Simulation summary

reaction Rh(acac)3(g) + 24 H2O(g) → Rh(s) + 15 CO2(g) + 69/2 H2(g), acac: acetylacetonate
functional: optB88-vdW//rev-vdW-DF2
remark: this method missed its lab check, putting depositions too far uphill
ZPE-uncorrected reaction energy (electronic energies only): 11.95 eV
Gibbs free energy of reaction at 200 °C and 1 bar partial pressure of each gas: -7.54 eV
Gibbs free energy of reaction at 300 °C and 1 bar partial pressure of each gas: -10.28 eV
Gibbs free energy of reaction at 400 °C and 1 bar partial pressure of each gas: -13.11 eV

one Mo atom on a free-standing trigonal-prismatic (1H) WSe2 monolayer missing one Se atom from its upper face
functional: RPBE on r2SCAN+rVV10 geometries
remark: the same calculation in r2SCAN+rVV10 missed its lab check
E_ads at the most favorable site, referenced to the isolated atom, positive for binding: 3.11 eV
ΔE at the most stable site, relative to an adatom on the defect-free sheet: -2.86 eV

gas-phase dissociation SnMe3(dmae)⁻ → SnMe2(dmae)⁻ (rearranged) + CH3, dmae: 2-dimethylaminoethoxo
functional: ωB97M-V//ωB97X-D3(BJ)
remark: not checked against measurements; the ion is at best metastable; a dipole-bound anion wouldn't show in this basis
dissociation energy D_0: 0.61 eV

Si, (Ge_Si–V_Si) defect complex, in its lowest form at each charge
functional: DFT-r2SCAN
remark: the spin is unsure
lowest eigenvalue of the elastic dipole tensor in charge state 0 (positive for lattice expansion): -17.1 eV
intermediate principal elastic dipole component, charge 0 (sign convention: positive = expansive): -16.9 eV
P1 in the 0 charge state (elastic dipole principal values ordered P1 ≥ P2 ≥ P3, positive for dilatation of the crystal): 1.8 eV

Mo–W pair (neutral atoms, isolated), lowest electronic state found, relative to the separate atoms
functional: scalar-relativistic Hartree-Fock
remark: not checked against measurements
V(r = 0.8 Å): 624.0 eV
V(r = 0.9 Å): 370.0 eV
V(r = 1 Å): 221.4 eV

wurtzite GaN co-doped with Be (25% of cation sites) and Sn (25% of cation sites), stress-free, one quasi-random Ga24Be12Sn12N48 cell
functional: DFT-r2SCAN
remark: not checked against measurements
piezoelectrically stiffened longitudinal sound velocity along the c axis: 7.55 km s⁻¹

Ru/o-HfO2/Ru stack in short circuit ((111)-oriented Pca2_1 film, (0001)-oriented metal), 6 cation planes thick, hcp Ru strained to fit the film, abrupt single-domain model, polarization counted from cubic fluorite, polarized from bottom to top, with one O vacancy in the outermost layer at the bottom interface, one per 45 Å², neutral cell
functional: PBEsol with a finer k-mesh on r2SCAN+rVV10 geometries
remark: not checked against measurements
vacancy formation energy E_f (O2 reference at 0 K, no correction): 3.52 eV

Ir(EtCp)(CO)2 adsorbed on Ir(111)
functional: detailed balance with unit sticking on r2SCAN+rVV10//rev-vdW-DF2
remark: the same calculation in rev-vdW-DF2 missed its lab check on binding energies
log10(k_des/s⁻¹) at 200 °C: -25.5
log10(k_des/s⁻¹) at 300 °C: -17.7
log10(k_des/s⁻¹) at 400 °C: -12.2